Simulation summary

- amorphous indium-zinc oxide (5:1 In:Zn), In atom (with a share of the trapped electrons; neighbours O at 2.10, 2.13, 2.17 and 2.22 Å; nearest metal Zn at 2.98 Å; 1.97 Å from the defect) at an O vacancy (charge 0; the missing O was bonded to 3 In and 1 Zn; nearest metals In at 2.0 Å, In at 2.2 Å, In at 2.5 Å, Zn at 3.3 Å and In at 3.5 Å): r2SCAN ΔSCF (remark: not checked against measurements; a learned potential made the glass; it may ionize in a larger cell) In 3d chemical shift in binding energy, referenced to the average of all In sites in the defect-free film -0.67 eV
- MoC (molybdenum monocarbide) (P6̄m2), F at an interstitial site (Fᵢ), a further low-energy defect structure, host C dislodged to an off-lattice position by F taking its site, 6 Mo and 3 C around the F atom, which lies 0.43 Å from the closest ideal C site: DFT-r2SCAN lowest of the three local vibrational mode energies of F (host atoms fixed) 23 meV, F vibrational energy ħω (middle of three modes, frozen host lattice) 51 meV, vibrational quantum hν of F in a rigid host (stiffest of three modes) 72 meV
- gas-phase reaction [Hf(SiH3)4]2 → 2 Hf(SiH3)4: a collision-limit estimate on ωB97M(2)//PBE0-D3(BJ) (remark: not checked against measurements) upper bound on log10(k∞/s⁻¹) at 200 °C -31.8, upper bound on log10(k∞/s⁻¹) at 300 °C -21.9, upper bound on log10(k∞/s⁻¹) at 400 °C -15.1
- Hf interstitial in a-Ru₇₀Ta₃₀, geometry-optimized from the largest cavities, site average: DFT-r2SCAN (remark: not checked against measurements; a learned potential made the glass) incorporation energy with respect to bulk Hf -0.64 eV, solution energy at the saddle point of the lowest-barrier hop, relative to bulk Hf 1.49 eV
- Si(100)-(2×1), with one Cl on each dimer atom, etch step (*Si)SiCl3 + H2O(g) → *SiH + SiCl3(OH)(g) (H2O breaking the last Si-Si back bond; once the site has reacted with 2 Cl2), 1.18 nm² cell: r2SCAN+rVV10 (remark: includes the strain of a crowded layer; its k-points omit Γ, so the gap may be too wide; may include the relief of strain in an etched pit) highest occupied energy level of the slab relative to vacuum after the reaction step and removal of any gaseous product -6.24 eV, lowest unoccupied orbital energy ε_LUMO of the slab relative to E_vac (post-step, any volatile product removed) -4.56 eV
- single Cu adatom on Ge(100)-(2×1):H (1 H per Ge dimer atom): rev-vdW-DF2 (remark: the same calculation in r2SCAN+rVV10 missed its lab check on barriers; the adatom is metastable, as it's lower once it enters or rearranges the surface; it may sink or react before it hops) lowest-barrier direction's hop activation energy 0.621 eV, Ed (hopping, second easiest direction) 0.816 eV
- O vacancy holding one H in amorphous Ga-Zn oxide (Ga:Zn = 5:1): HISS (remark: a learned potential made the glass; not checked against measurements; leaves out levels buried in the valence band) site-to-site standard deviation of the filled Kohn-Sham defect level, q = -1 0.27 eV
- layered hexagonal (held flat) GaN with Mg on 18.8% of the cation sites and compensating vacancies on 6.25% of the N sites, stress-free, one quasi-random Ga39Mg9N45 cell: r2SCAN+rVV10 cell volume normalised by the number of cation sites 22.45 Å³, axial ratio 1.346, spin-only net moment per cell, calculation started from ferromagnetic alignment 1.5 Bohr magnetons
- a-In–Ga–Zn–O with cation ratio In:Ga:Zn = 5:1:6, O atom (neighbours Zn at 1.90 Å (which has 3 O), Zn at 1.97 Å (4 O), Zn at 2.04 Å (5 O), In at 2.48 Å (5 O); 2.96 Å from the defect) at interstitial H (charge -1; as H on metal; nearest metals Zn at 1.7 Å, In at 1.9 Å, Zn at 2.2 Å, Zn at 3.3 Å and Zn at 3.3 Å): HSE06 ΔSCF on r2SCAN geometries (remark: not checked against measurements; a learned potential made the glass; usually not the lowest form at this charge; without the cell's charged background, about 0.2 eV higher per unit of positive charge) O 1s chemical shift in binding energy, referenced to the average of all O sites in the defect-free film -0.25 eV
- an intermediate of the gas-phase ligand exchange HfH2Cl2 + AlH3 → HfH3Cl + AlH2Cl, singlet, with both the old and the new bonds: ωB97X-D3(BJ) separation of the aluminum and chlorine atoms between which the reaction forms a bond 2.35 Å, Mayer bond order of the new Al–Cl bond made by the reaction 0.55
- Mo in place of one N atom 4.8 Å below the N-terminated ε-TaN(10-11) surface, Mo relaxes off the site: RPBE on rescaled rev-vdW-DF2 geometries (remark: the same calculation in rev-vdW-DF2 missed its lab check on pure metals; metastable, as a structure with a displaced host atom lies over 1 eV lower) ΔE_sub for Mo replacing N, bulk Mo and gas-phase NH₃ − 3/2 H₂ references 8.18 eV
- interface diffusion of Ti along the Rh(111)‖3C-SiC(111) coincidence interface (Si-terminated 3C-SiC), 4:3 heterointerface supercell, azimuthal angle 30°, misfit strain of 0.7% and 0.7% accommodated in SiC: DFT-PBEsol (remark: the same calculation in r2SCAN missed its lab check; an idealized interface) energy of substitutional Ti relative to the lowest-energy Ti configuration there 0.00 eV, energy of substitutional Ti paired with an Rh-site vacancy, relative to the lowest-energy Ti state there 1.49 eV